Simulation summary

- Na3Tl3PdO8 (sodium thallium palladium oxide) (R-3m): r2SCAN shifted to the HSE06 gap n⊥c (λ = 589 nm) 2.45, c-axis refractive index at 589 nm 2.16
- KRhF4 (P21/c): r2SCAN shifted to the HSE06 gap index of refraction at 589 nm approximately perpendicular to the bc-plane 1.69, refractive index at 3° from [001] at a wavelength of 589 nm 1.80, refractive index for 589 nm light polarised parallel to the b-axis 1.84
- Ba2MgSbAs (Cmc2_1): r2SCAN+rVV10 shifted to the HSE06 gap index of refraction for a-polarized light (589 nm) 3.85, refractive index for 589 nm light polarised parallel to the b-axis 3.62, c-axis refractive index at 589 nm 3.66
- Y2MgHfO6 (yttrium magnesium hafnium oxide) (R3): r2SCAN shifted to the HSE06 gap n⊥c (λ = 589 nm) 1.97, c-axis refractive index at 589 nm 1.92
- AgP10 (silver phosphide) (P-1): r2SCAN+rVV10 shifted to the HSE06 gap refractive index n at 13° from [100] (λ = 589 nm) 3.06, real part of the refractive index at 589 nm with the electric field 30° off the b axis 3.54, refractive index at 46° from [001] at a wavelength of 589 nm 3.91
- EuSc3(BO3)4 (C2/c): r2SCAN shifted to the HSE06 gap refractive index n at 37° from [100] (λ = 589 nm) 1.82, refractive index for 589 nm light polarised parallel to the b-axis 1.94, refractive index at 52° from [001] at a wavelength of 589 nm 2.08
- C10H12N2O7 (P1): r2SCAN+rVV10 shifted to the HSE06 gap refractive index n at 42° from [100] (λ = 589 nm) 1.48, real part of the refractive index at 589 nm with the electric field 18° off the b axis 1.81, refractive index at 40° from [001] at a wavelength of 589 nm 1.82
- YPuNBr3 (C2/m): r2SCAN+rVV10 shifted to the HSE06 gap refractive index n at 24° from [100] (λ = 589 nm) 2.10, refractive index at 55° from [001] at a wavelength of 589 nm 2.22, refractive index for 589 nm light polarised parallel to the b-axis 2.32
- LiAg4Cl5 (lithium silver chloride) (P3m1): r2SCAN+rVV10 shifted to the HSE06 gap n⊥c (λ = 589 nm) 1.86, c-axis refractive index at 589 nm 1.96
- Zr3Pd4Sb4 (zirconium palladium antimonide) (I-42m): r2SCAN shifted to the HSE06 gap n⊥c (λ = 589 nm) 5.51, c-axis refractive index at 589 nm 5.99
- K3NdY2Se6 (potassium neodymium yttrium selenide) (C2/m): r2SCAN+rVV10 shifted to the HSE06 gap index of refraction at 589 nm for light polarized perpendicular to the ab-plane 2.30, refractive index for 589 nm light polarised parallel to the b-axis 2.47, index of refraction for a-polarized light (589 nm) 2.47
- Na3PrCl6 (sodium praseodymium chloride) (R3): r2SCAN+rVV10 shifted to the HSE06 gap n⊥c (λ = 589 nm) 1.68, c-axis refractive index at 589 nm 1.67